First-principles data

At the DFT-r2SCAN level, Rh9Si2Y3Zr3 (P-62m, #189) shows a ħω_p of 3.02 eV, a √⟨v_F²⟩ of 4.59 ×10⁵ m/s, a product of resistivity and mean free path of 26.1 ×10⁻¹⁶ Ω m², a minimum plasma frequency of 1.68 eV, a maximum plasma frequency of 4.65 eV and a product of bulk resistivity and mean free path (ρ_0λ) along the optimal axis of 11.7 ×10⁻¹⁶ Ω m². According to DFT-r2SCAN, C3In3Ti2Zr4 (C2/c, #15) has a ħω_p of 3.33 eV, a √⟨v_F²⟩ of 5.07 ×10⁵ m/s, a product of resistivity and mean free path of 23.5 ×10⁻¹⁶ Ω m², a minimum plasma frequency of 1.48 eV, a maximum plasma frequency of 3.95 eV and a product of bulk resistivity and mean free path (ρ_0λ) along the optimal axis of 17.1 ×10⁻¹⁶ Ω m². According to DFT-r2SCAN, NbPtRu2 (P4/mmm, #123) has a ħω_p of 6.07 eV, a √⟨v_F²⟩ of 5.54 ×10⁵ m/s, a product of resistivity and mean free path of 8.10 ×10⁻¹⁶ Ω m², a minimum plasma frequency of 5.53 eV, a maximum plasma frequency of 6.33 eV and a product of bulk resistivity and mean free path (ρ_0λ) along the optimal axis of 7.56 ×10⁻¹⁶ Ω m². According to DFT-r2SCAN, InMg3Pt (C2/m, #12) has a ħω_p of 4.88 eV, a √⟨v_F²⟩ of 8.85 ×10⁵ m/s, a product of resistivity and mean free path of 19.2 ×10⁻¹⁶ Ω m², a minimum plasma frequency of 4.13 eV, a maximum plasma frequency of 5.30 eV and a product of bulk resistivity and mean free path (ρ_0λ) along the optimal axis of 15.4 ×10⁻¹⁶ Ω m².